aqueous [Ru(C2HO4)(H2O)5]⁺, octahedral, singlet, ligand bound by 1 carboxyl O, protonated at carboxyl O; ligand, in any protonation state: oxalate
functional: ωB97M-V/SMD//B3LYP-D4 with no outer waters
IAO net charge q(Ru): 0.92 e
intrinsic atomic orbital charge on the oxalate ligand: -0.69 e
average net charge per water ligand from IAO population analysis: 0.16 e
IAO partial charge of the most positively charged hydrogen atom: 0.435 e